With CCSD(T)//ωB97X-D3(BJ), we obtain for gaseous CaH (name: calcium monohydride) (remark: not checked against measurements) an IE_v of 5.68 eV, a first adiabatic ionization energy of 5.66 eV, a vertical electron affinity of 0.89 eV, an AEA of 0.94 eV and an E(neutral) − E(anion) at the anion's equilibrium geometry of 0.95 eV.

Calculations on gaseous MoF2Cl2 (name: dichlorodifluoromolybdenum) with ωB97M-V//ωB97X-D3(BJ) (remark: not checked against measurements) yield an IE_v of 9.52 eV, a first adiabatic ionization energy of 9.19 eV, a vertical electron affinity of 1.57 eV, an AEA of 2.69 eV and an E(neutral) − E(anion) at the anion's equilibrium geometry of 3.79 eV.

With r2SCAN-D4//ωB97X-D3(BJ), we obtain for gaseous LaBr (name: lanthanum monobromide) (remark: a ground state's spin is unsure; not a one-electron transition, so may not be a spectrum's first strong band) an IE_v of 5.73 eV.

With B2GP-PLYP-D3(BJ)//ωB97X-D3(BJ), we obtain for gaseous AlH(OSiMe3) (name: hydrido(trimethylsiloxo)aluminium) (remark: not checked against measurements) an IE_v of 7.57 eV, an adiabatic ionization energy (rearranged cation) of 6.49 eV, a vertical electron affinity of 0.68 eV, an AEA of 1.10 eV and an E(neutral) − E(anion) at the anion's equilibrium geometry of 1.56 eV.

With r2SCAN-D4//ωB97X-D3(BJ), we obtain for gaseous POBr (name: bromooxophosphorus) (remark: not checked against measurements) an IE_v of 10.65 eV, a first adiabatic ionization energy of 10.45 eV, a vertical electron affinity of 1.28 eV, an AEA of 1.64 eV and an E(neutral) − E(anion) at the anion's equilibrium geometry of 1.86 eV.

Calculations on gaseous NbO (name: niobium monoxide) with r2SCAN-D4//ωB97X-D3(BJ) (remark: not checked against measurements) yield an IE_v of 7.48 eV, a vertical electron affinity of 0.84 eV, an AEA of 0.87 eV and an E(neutral) − E(anion) at the anion's equilibrium geometry of 0.87 eV.

Calculations on gaseous HfF3 (name: hafnium trifluoride) with ωB97M-V//ωB97X-D3(BJ) (remark: not checked against measurements) yield an IE_v of 8.34 eV, a first adiabatic ionization energy of 7.99 eV, a vertical electron affinity of 1.23 eV, an AEA of 1.24 eV and an E(neutral) − E(anion) at the anion's equilibrium geometry of 1.33 eV.

With PBE0-D3(BJ)//ωB97X-D3(BJ), we obtain for gaseous GaH2(NH2) (name: amidodihydridogallium) an IE_v of 9.70 eV.

With ωB97M-V//ωB97X-D3(BJ), we obtain for gaseous AlCl2(hfac) (name: dichloro(hexafluoroacetylacetonato)aluminium) (remark: not checked against measurements) an IE_v of 10.94 eV, a first adiabatic ionization energy of 10.40 eV, a vertical electron affinity of 2.30 eV, an AEA of 2.90 eV and an E(neutral) − E(anion) at the anion's equilibrium geometry of 3.40 eV.

Calculations on gaseous MoCpCl (name: chloro(cyclopentadienyl)molybdenum) with B2GP-PLYP-D3(BJ)//ωB97X-D3(BJ) (remark: not checked against measurements) yield an IE_v of 6.78 eV, a first adiabatic ionization energy of 6.59 eV, a vertical electron affinity of 0.94 eV, an AEA of 0.99 eV and an E(neutral) − E(anion) at the anion's equilibrium geometry of 0.98 eV.

With ωB97M-V//ωB97X-D3(BJ), we obtain for gaseous Zr(OH)2 (name: dihydroxozirconium) (remark: not checked against measurements; a ground state's spin is unsure; not a one-electron transition, so may not be a spectrum's first strong band) an IE_v of 6.29 eV.

With B2GP-PLYP-D3(BJ)//ωB97X-D3(BJ), we obtain for gaseous InCl3(PH3) (name: trichloro(phosphine)indium) (remark: not checked against measurements) an IE_v of 10.80 eV, a vertical electron affinity of 0.37 eV, an adiabatic EA with the anion optimized to a complex of weakly interacting fragments of 1.77 eV and an E(neutral) − E(anion) at the optimised anion geometry (weakly bound fragments) of 3.57 eV.

With r2SCAN-D4//ωB97X-D3(BJ), we obtain for gaseous AlH2(AsH3) (name: (arsine)dihydridoaluminium) (remark: not checked against measurements) an IE_v of 6.89 eV, a first adiabatic ionization energy of 6.14 eV, a vertical electron affinity of 0.43 eV, an AEA of 0.87 eV and an E(neutral) − E(anion) at the anion's equilibrium geometry of 1.16 eV.

With B2GP-PLYP-D3(BJ)//ωB97X-D3(BJ), we obtain for gaseous tfac (name: the neutral radical of the trifluoroacetylacetonato ligand) (remark: not checked against measurements) an IE_v of 10.42 eV, an adiabatic ionization energy (rearranged cation) of 8.84 eV and a vertical electron affinity of 3.26 eV.

Calculations on gaseous SiHMe (name: hydrido(methyl)silicon) with CCSD(T)//ωB97X-D3(BJ) (remark: not checked against measurements) yield an IE_v of 8.80 eV, a first adiabatic ionization energy of 8.39 eV, a vertical electron affinity of 0.62 eV and an E(neutral) − E(anion) at the anion's equilibrium geometry of 0.74 eV.

Calculations on gaseous GaMe(NH3) (name: ammine(methyl)gallium) with B2GP-PLYP-D3(BJ)//ωB97X-D3(BJ) (remark: not checked against measurements) yield an IE_v of 6.94 eV and a first adiabatic ionization energy of 6.60 eV.